Formula & Space group & System & Functional & Remark & Result \\
\hline
α-cristobalite SiO2(101) with 4.9 single silanols per nm² & - & band of the bend of OH bonded to Hf and Zr (mixed with the Hf-O stretch of OH bonded to Hf and Zr; the lower in wavenumber of 2 such; one mode per cell) at the reacting site after the step Hf-O-H* + ZrCl4 → Hf-O-ZrCl3* + HCl (earlier: HfCl4 binds at O-H and loses Cl as HCl, then H2O replaces the grafted group's Cl with OH, releasing HCl (three times)), 1.6 nm² cell & GGA-PBEsol & such values missed their lab check in r2SCAN+rVV10; the product may have lower forms & harmonic wavenumber 461 cm-1 \\
Si(100)-(2×1), with one NH2 and one H on each dimer, and every NH2 on the same side of the row & - & band of the bend of SiH bonded to three Si (4 modes per cell) at the reacting site before the step N-H* + MoO2Cl2 → N-MoO2Cl* + HCl, 1.2 nm² cell & r2SCAN+rVV10 & - & harmonic wavenumber (intensity-weighted mean) 619 cm-1; harmonic wavenumber with D in place of H 458 cm-1 \\
β-Si$_{3}$N$_{4}$ & P6$_{3}$/m & C at the N position (C$_\text{N}$), charge -1, Cs symmetry, local vibrational mode: the only one & r²SCAN & may lie within the host's longitudinal optical band & harmonic wavenumber 1177 cm-1; harmonic wavenumber (¹³C in place of ¹²C at the defect's C) 1145 cm-1; harmonic wavenumber (³⁰Si in place of ²⁸Si at a Si 1.73 Å from the defect's C) 1174 cm-1 \\